First-principles data

r2SCAN with HSE06 band edges gives interstitial N in Ca(SCN)2 (C2/c) an emission FWHM at 300 K for electron capture in charge state 0 of 0.51 eV.